First-principles data

Within r²SCAN, the (1 0 1) face of C$_{7}$Nb$_{2}$Sc$_{6}$ (C2, #5) is found to have a surface formation energy of 1.6 J m⁻².

V4SiSb2 (I4/mcm) was studied in PBEsol, where its compression modulus equals 135 GPa.

Cu$_{3}$HRh (P4/mmm, #123) was studied in r²SCAN, where its enthalpy of formation equals 0.0 eV/atom.

Br$_{32}$Ca$_{16}$Cs$_{15}$I$_{16}$Na (Cm, #8) (nonmagnetic calculation) was studied in r2SCAN0, where its calculated bandgap equals 6.4 eV.

C$_{5}$Mo$_{3}$Zr$_{2}$ (P$\bar{6}$m2, #187) was studied in r²SCAN, where its mean atomic volume equals 11 A^3/atom.

The (100) surface of Al3VO6 (Pc) was studied in r2SCAN+U, where its surface formation energy equals 1.6 J m⁻².

Within r²SCAN, Zr4In2N (I41/amd) is found to have a mean atomic volume of 20 A^3/atom.

Within r²SCAN, InPbTi$_{2}$ (P4/mmm, #123) is found to have a D$_{calc}$ of 8.57 g/cm3, a formation energy ΔE$_{cp}$ relative to the most competing phases of 89 meV per atom, an atomisation energy per atom of 3.74 eV/atom and a DOS at the Fermi level of 0.47 per eV per atom.

The (0 0 1) face of Pt$_{2}$Zn (P2/m, #10) was studied in r²SCAN, where its surface formation energy equals 1.2 J m⁻².

O$_{6}$Si$_{2}$Ti (P$\bar{1}$, #2) was studied in r²SCAN, where its compression modulus equals 56 GPa.

Within r2SCAN+rVV10, the (1 0 0) face of AsCl$_{3}$Rb$_{4}$ (P2$_{1}$, #4) is found to have a surface formation energy of 0.2 J m⁻².

Within r²SCAN, Al$_{3}$Au$_{2}$CoRe (Cmcm, #63) is found to have a net spin moment of 0.0 Bohr magnetons per atom.

Within r2SCAN+rVV10, As$_{2}$C$_{8}$Hf$_{7}$Nb$_{2}$ (P$\bar{3}$m1, #164) is found to have a calculated bandgap of 0.0 eV.

Within r²SCAN, the (112) surface of Ca3O(CO4) (I4/mcm) is found to have a valence band maximum below the vacuum level of 5.3 eV.

O$_{36}$Sr$_{11}$Tl$_{2}$Zn$_{23}$ (P1, #1) was studied in HSE06, where its enthalpy of formation equals -1.8 eV/atom.

Within r²SCAN, beta1-NiZn (P4/mmm, #123) is found to have a D$_{calc}$ of 8.91 g/cm3, an atomisation energy per atom of 3.32 eV/atom and a DOS at the Fermi level of 0.272 per eV per atom.